DFT results

optB88-vdW predicts that O2 Pb1 V1 (#166) (+1% uniaxial strain along [11-20]) has a density of states N(E) averaged over approximately EF ± 0.2 eV of 0.910 states/eV per atom, a Fermi velocity averaged over the Fermi surface of 2.262 10⁵ m/s, a spin polarization near EF of 89.95 % and a maximum atom-resolved spin moment of 1.670 μ_B. DFT-PBEsol gives Co2 Pd1 Pt1 Si2 (#99) (+2.25% uniaxial strain along [110]) a density of states N(E) averaged over approximately EF ± 0.2 eV of 0.776 states/eV per atom, a strain energy of 4.601 meV per atom and a uniaxial stress (+ tensile, − compressive) of 5.008 GPa. DFT (r2SCAN) predicts that Ag3 Au2 (#166) has a density of states N(E) averaged over approximately EF ± 0.2 eV of 0.260 states/eV per atom. WC gives C4 Nb3 Ti1 (#221) (on the lattice of Nb3CrC4) a density of states N(E) averaged over approximately EF ± 0.2 eV of 0.332 states/eV per atom. r2SCAN+D4 gives In2Bi2S5 (P-3m1) a density of states N(E) averaged over approximately EF ± 0.2 eV of 0.204 states/eV per atom. OFR2 predicts that WMoRu2 (Cmmm) has a density of states N(E) averaged over approximately EF ± 0.2 eV of 1.002 states/eV per atom and a Fermi velocity averaged over the Fermi surface of 5.075 10⁵ m/s. vdW-DF2 gives Ag1 Li2 Zn1 (#123) (at 6 GPa) (remark: doubtful: it relaxed to a cell whose proportions differ from the given one's by over 8%) a density of states N(E) averaged over approximately EF ± 0.2 eV of 0.322 states/eV per atom and a Fermi velocity averaged over the Fermi surface of 8.699 10⁵ m/s. DFT (LDA) gives Ba2 O6 Ta1 Ti1 (#225) a density of states N(E) averaged over approximately EF ± 0.2 eV of 0.203 states/eV per atom. hybrid DFT (HSE06) gives RuNiGaSi (Pmmm) a density of states N(E) averaged over approximately EF ± 0.2 eV of 0.327 states/eV per atom and a Fermi velocity averaged over the Fermi surface of 6.098 10⁵ m/s. rVV10 predicts that Se4 Sn2 Te2 V1 (#12) (remark: not the ground state) has a density of states N(E) averaged over approximately EF ± 0.2 eV of 0.790 states/eV per atom, a spin polarization near EF of 11.74 %, a shear modulus (VRH average) of 11.72 GPa, an aggregate Young's modulus Y (VRH) of 31.93 GPa, a maximum atom-resolved spin moment of 1.159 μ_B and a Hill-averaged Poisson ratio of 0.362. PBEsol+SOC gives La1 O1 Ti1 Y2 (#123) a density of states N(E) averaged over approximately EF ± 0.2 eV of 1.276 states/eV per atom. rMS-RPBEl predicts that Ba2In6BiSb (Amm2) has a density of states N(E) averaged over approximately EF ± 0.2 eV of 0.411 states/eV per atom. GAM gives antifluorite Rh2As a density of states N(E) averaged over approximately EF ± 0.2 eV of 0.388 states/eV per atom, a Fermi velocity averaged over the Fermi surface of 7.230 10⁵ m/s, a Drude plasma energy ħω_p averaged over directions of 5.936 eV and a (ρλ)_avg over directions of 10.46 10⁻¹⁶ Ω m². HSEsol gives Ca1 Ga1 Sr1 Zn1 (#216) (on the lattice of SrCaMgGa) a density of states N(E) averaged over approximately EF ± 0.2 eV of 0.543 states/eV per atom. rMS-RPBEl gives Au1 In2 Sb1 Sn2 (#166) (remark: doubtful) a density of states N(E) averaged over approximately EF ± 0.2 eV of 0.395 states/eV per atom. DFT-PBEsol gives GdSnN (P4/nmm) a density of states N(E) averaged over approximately EF ± 0.2 eV of 0.480 states/eV per atom, a spin polarization near EF of 18.81 % and a maximum atom-resolved spin moment of 6.754 μ_B. hybrid DFT (HSE06) gives fluorite-type CoSi2 (#225) (+1% biaxial strain in the (110) plane) a density of states N(E) averaged over approximately EF ± 0.2 eV of 0.265 states/eV per atom and a Fermi velocity averaged over the Fermi surface of 9.569 10⁵ m/s. vdW-DF-cx predicts that NbTiN (P31m) has a density of states N(E) averaged over approximately EF ± 0.2 eV of 0.464 states/eV per atom. r2SCAN+rVV10 predicts that Ge3 La2 Ni1 (#25) has a density of states N(E) averaged over approximately EF ± 0.2 eV of 0.456 states/eV per atom. DFT-PBEsol predicts that Au1 Co1 Sn4 (#123) has a density of states N(E) averaged over approximately EF ± 0.2 eV of 0.497 states/eV per atom, a shear modulus (VRH average) of 24.44 GPa, an aggregate Young's modulus Y (VRH) of 67.18 GPa, a C11 of 120.7 GPa, a C12 of 74.27 GPa and a C13 of 70.57 GPa. rev-vdW-DF2 predicts that Nb2Ta (C2/m) (+1.5% uniaxial strain along [100]) has a density of states N(E) averaged over approximately EF ± 0.2 eV of 1.450 states/eV per atom, a Fermi velocity averaged over the Fermi surface of 4.600 10⁵ m/s, a strain energy of 1.651 meV per atom and a uniaxial stress (+ tensile, − compressive) of 1.707 GPa. GFN1-xTB (tight binding) gives Ge1 Pb1 Si8 (#160) a density of states N(E) averaged over approximately EF ± 0.2 eV of 0.201 states/eV per atom. hybrid DFT (HSE06) predicts that TaP (Pnma) has a density of states N(E) averaged over approximately EF ± 0.2 eV of 0.257 states/eV per atom. DFT (LDA) gives C1 V2 (#164) (+3% uniaxial strain along [0001], other dimensions held) a density of states N(E) averaged over approximately EF ± 0.2 eV of 0.549 states/eV per atom and a Fermi velocity averaged over the Fermi surface of 1.993 10⁵ m/s. DFT-PBEsol predicts that Pd5 Sb1 Y1 (#123) has a density of states N(E) averaged over approximately EF ± 0.2 eV of 0.233 states/eV per atom, a shear modulus (VRH average) of 50.23 GPa, an aggregate Young's modulus Y (VRH) of 135.1 GPa, a C11 of 192.8 GPa, a C12 of 115.4 GPa and a C13 of 123.6 GPa. DFT-PBEsol predicts that Nb2 Si6 W1 (#21) has a density of states N(E) averaged over approximately EF ± 0.2 eV of 0.332 states/eV per atom, a shear modulus (VRH average) of 154.3 GPa, an aggregate Young's modulus Y (VRH) of 368.9 GPa, a Hill-averaged Poisson ratio of 0.196, a longitudinal acoustic velocity (polycrystalline average) of 7.581 km s⁻¹ and a transverse acoustic velocity vT in polycrystalline form of 4.663 km s⁻¹. DFT (r2SCAN) predicts that Pt4Ag (R-3m) has a density of states N(E) averaged over approximately EF ± 0.2 eV of 1.231 states/eV per atom. DFT-PBEsol predicts that Al4 Cu1 Rh1 (#166) has a density of states N(E) averaged over approximately EF ± 0.2 eV of 0.360 states/eV per atom, a shear modulus (VRH average) of 45.92 GPa, an aggregate Young's modulus Y (VRH) of 121.5 GPa, a C11 of 169.3 GPa, a C12 of 83.89 GPa and a C13 of 84.82 GPa. mBEEF predicts that Mg2YSi2 (P4/mmm) (+1.6% biaxial strain in the (001) plane) has a density of states N(E) averaged over approximately EF ± 0.2 eV of 0.289 states/eV per atom, a strain energy of 5.209 meV per atom and an average in-plane normal stress (+ tensile, − compressive) of 2.667 GPa. hybrid DFT (HSE06) predicts that Ni8 Sn1 (#139) (-3% biaxial strain in the (001) plane) has a density of states N(E) averaged over approximately EF ± 0.2 eV of 0.305 states/eV per atom, a spin polarization near EF of -16.07 % and a maximum atom-resolved spin moment of 0.830 μ_B. DFT (r2SCAN) predicts that As1 S2 Sc3 (#71) has a density of states N(E) averaged over approximately EF ± 0.2 eV of 0.446 states/eV per atom. vdW-DF-cx gives Ca2Sb (P4/nmm) a density of states N(E) averaged over approximately EF ± 0.2 eV of 1.095 states/eV per atom.